With MACE-MPA-0 (machine-learned potential), we obtain for In₄GaPSb₄ (space group Cm) an isotropic shear modulus μ (Hill approximation) of 19.51 GPa, a Hill Young's modulus EH of 51.12 GPa, a Hill-averaged Poisson ratio of 0.310, a theoretical Vickers hardness (Hv, empirical model) of 2.947 GPa, a longitudinal wave speed cL in a polycrystal of 3.641 km/s and a transverse wave speed cT in a polycrystalline solid of 1.911 km/s.